Calculations on the reaction O-H* + Hf(NMe2)4 → O-Hf(NMe2)3* + HNMe2 (Hf(NMe2)4 = tetrakis(dimethylamido)hafnium) at a full inhibitor layer of butyl(dimethylamino)dimethylsilane (bound by SiMe2(nBu)(NMe2) + H* → SiC6H15* + C2H7N; 2.5 per nm²) on amorphous HfO2 with 6.7×10¹⁴ OH/cm² (1.19 nm² supercell, gas pressure 10 Pa) with transition-state theory on HSE06-D3(BJ)//r2SCAN+rVV10 (remark: not checked against measurements; a surface atom is drawn up, over an unknown barrier; an unconfirmed saddle; one patch of a glass that a learned potential made; the separated products may be too high; with estimated vibrations) yield a log10 of the net turnover frequency in s⁻¹ at 150 °C, neglecting competing reactions of -31.6, a log10 of the net turnover frequency in s⁻¹ at 250 °C, neglecting competing reactions of -26.6 and a log10 of the net turnover frequency in s⁻¹ at 350 °C, neglecting competing reactions of -23.2.
Calculations on the reaction O-[C3H9Si]* + CoCp(CO)2 → O-Co(CO)2* + [C3H9Si]C5H5 (CoCp(CO)2 = dicarbonyl(cyclopentadienyl)cobalt) at a full inhibitor layer of (dimethylamino)trimethylsilane (bound by SiMe3(NMe2) + H* → SiC3H9* + C2H7N; 2.8 per nm²), less one molecule per cell, on amorphous SiO2 with 4.1×10¹⁴ OH/cm² (1.45 nm² supercell, gas pressure 10 Pa) with transition-state theory on HSE06-D3(BJ)//r2SCAN+rVV10 (remark: not checked against measurements; from a constrained structure, not a true saddle; one patch of a glass that a learned potential made; the final products' energy is unknown; the slab has a lower form; with estimated vibrations) yield a log10 of the net turnover frequency in s⁻¹ at 150 °C, neglecting competing reactions of -45.2, a log10 of the net turnover frequency in s⁻¹ at 250 °C, neglecting competing reactions of -36.6 and a log10 of the net turnover frequency in s⁻¹ at 350 °C, neglecting competing reactions of -30.8.